First-principles data

formula; space group; functional; remark; v_t (polycrystal) [km s⁻¹]; Debye temperature from elastic constants [K]
Bi₂ScAlO₆; R3; PBEsol; -; 2.771; 399.2
MgGa₂GeN₄; Pm; PBEsol; -; 4.186; 612.9
Hf3Co4Zn; R-3m; PBEsol; -; 2.335; 322.2
HgPb₂Cl₄; C2/m; PBEsol; -; 0.925; 94.57
La₂NbAsO₈; I4̄m2; HISS; -; 2.738; 367.1
Li₂MgSiSe₃S; P1; PBEsol; -; 2.146; 253.6
GaB₃Sb₃As; Pmm2; PBEsol; -; 3.440; 423.9
La₄Ga₂Si₃Ge₃; C2; SevenNet-0 (machine-learned potential); doubtful: it relaxed to a cell whose proportions differ from the given one's by over 8%; 1.641; 194.0
CdZn₃Se₂STe; Cm; PBEsol; -; 2.102; 242.3
CdHgZn₂S₄; Amm2; PBEsol; -; 2.096; 250.5
VMo; Pm3̄m; PET-OMAD-S (machine-learned potential); -; 2.417; 337.6
EuCa3Zn2; P4mm; r2SCAN; -; 2.205; 231.9